crystal & case & functional & remark & result \\
\hline
Mo_5 cluster on the clean TiN(100) surface & most stable configuration found, no reaction with the surface & DFT-PBEsol & the same calculation in r2SCAN+rVV10 missed its lab check & binding energy per atom relative to isolated adatoms (positive = bound) 2.26 eV; ΔE for detaching one adatom to infinite separation on the surface 2.28 eV; formation energy per atom with respect to bulk metal 1.97 eV; per-atom atomization energy of the supported cluster, to free atoms and the bare surface 5.15 eV; dissociation energy into adsorbed 3-atom and 2-atom clusters 3.26 eV \\
cluster of 4 In atoms on freestanding single-layer MoS₂ with one S vacancy per 16 top-layer S sites & most stable configuration found, no reaction with the surface & DFT-PBEsol & the same calculation in r2SCAN+rVV10 missed its lab check; each separated part has a vacancy of its own; the flat form isn't level & binding energy per atom relative to isolated adatoms (positive = bound) -0.14 eV; ΔE for detaching one adatom to infinite separation on the surface -0.14 eV; dissociation energy into adsorbed 2-atom and 2-atom clusters -0.08 eV \\
2-atom ruthenium cluster on the (0001) surface of titanium & most stable configuration found, no reaction with the surface & r2SCAN+rVV10 & this method missed its lab check; the slab's magnetism may be an artefact & binding energy per atom relative to isolated adatoms (positive = bound) 0.11 eV; ΔE for detaching one adatom to infinite separation on the surface 0.21 eV; formation energy per atom with respect to bulk metal 0.11 eV; per-atom atomization energy of the supported cluster, to free atoms and the bare surface 6.56 eV \\
2-atom tungsten cluster on the (0001) surface of ruthenium & most stable configuration found, no reaction with the surface & DFT-PBEsol & the same calculation in r2SCAN+rVV10 missed its lab check & binding energy per atom relative to isolated adatoms (positive = bound) -0.11 eV; ΔE for detaching one adatom to infinite separation on the surface -0.21 eV; formation energy per atom with respect to bulk metal 1.59 eV; per-atom atomization energy of the supported cluster, to free atoms and the bare surface 7.55 eV \\
2-atom W nucleus on H-terminated Si(110) (1 H per top Si) & lowest-energy configuration found, surface reaction allowed & DFT-PBEsol & the same calculation in r2SCAN+rVV10 missed its lab check; it reacts with the surface, and a lower structure may well be missing & binding energy per atom relative to isolated adatoms (positive = bound) 0.21 eV; formation energy per atom with respect to bulk metal 2.65 eV; per-atom atomization energy of the supported cluster, to free atoms and the bare surface 6.50 eV \\
2-atom W nanocluster on the hydroxylated α-Al₂O₃(0001) surface carrying 15.3 bridging OH per nm² & most stable configuration found, no reaction with the surface & HSE06+D3(BJ)//r2SCAN+rVV10 & the same calculation in r2SCAN+rVV10 missed its lab check; may include a change of the surface itself; rests on an intact structure that is metastable against reacting with the surface & binding energy per atom relative to isolated adatoms (positive = bound) 1.63 eV; ΔE for detaching one adatom to infinite separation on the surface 3.25 eV; per-atom atomization energy of the supported cluster, to free atoms and the bare surface 2.72 eV \\
a 4-atom Ag cluster on Cu(111) & lowest form found, unreacted with the surface & DFT-PBEsol & the same calculation in r2SCAN+rVV10 missed its lab check & binding energy per atom relative to isolated adatoms (positive = bound) 0.16 eV; ΔE for detaching one adatom to infinite separation on the surface 0.31 eV; formation energy per atom with respect to bulk metal 0.30 eV; per-atom atomization energy of the supported cluster, to free atoms and the bare surface 2.79 eV; dissociation energy into adsorbed 2-atom and 2-atom clusters 0.40 eV \\
Au_3 cluster on the clean ZrN(100) surface & most stable configuration found, no reaction with the surface & r2SCAN+rVV10 & this method missed its lab check & binding energy per atom relative to isolated adatoms (positive = bound) 0.06 eV; formation energy per atom with respect to bulk metal 0.25 eV; per-atom atomization energy of the supported cluster, to free atoms and the bare surface 3.57 eV \\
Ru_6 cluster on the clean RuO₂(110) surface & most stable configuration found, no reaction with the surface & r2SCAN+rVV10 & this method missed its lab check; the slab's magnetism may be an artefact & binding energy per atom relative to isolated adatoms (positive = bound) 1.51 eV; formation energy per atom with respect to bulk metal 1.57 eV; per-atom atomization energy of the supported cluster, to free atoms and the bare surface 5.10 eV \\
4-atom gold cluster on the (110) surface of tantalum & most stable configuration found, no reaction with the surface & RPBE & the same calculation in r2SCAN+rVV10 missed its lab check & binding energy per atom relative to isolated adatoms (positive = bound) -0.09 eV; ΔE for detaching one adatom to infinite separation on the surface -0.10 eV; formation energy per atom with respect to bulk metal -1.13 eV; per-atom atomization energy of the supported cluster, to free atoms and the bare surface 3.59 eV; dissociation energy into adsorbed 2-atom and 2-atom clusters -0.09 eV \\
Co_5 cluster on bare TaN(100) with a distorted cubic structure of the substrate & most stable configuration found, no reaction with the surface & r2SCAN+rVV10 & this method missed its lab check; the slab's magnetism may be an artefact; a soft, vacancy-free slab, unlike the real crystal & binding energy per atom relative to isolated adatoms (positive = bound) 0.80 eV; ΔE for detaching one adatom to infinite separation on the surface 1.35 eV; per-atom atomization energy of the supported cluster, to free atoms and the bare surface 3.67 eV; dissociation energy into adsorbed 3-atom and 2-atom clusters 1.17 eV \\
4-atom Pd cluster supported on α-cristobalite SiO₂(101) with a single-silanol density of 4.9 nm⁻² & most stable configuration found, no reaction with the surface & DFT-PBEsol & the same calculation in r2SCAN+rVV10 missed its lab check; may include a change of the surface itself & binding energy per atom relative to isolated adatoms (positive = bound) 0.66 eV; formation energy per atom with respect to bulk metal 2.18 eV; per-atom atomization energy of the supported cluster, to free atoms and the bare surface 2.26 eV; dissociation energy into adsorbed 2-atom and 2-atom clusters 1.89 eV \\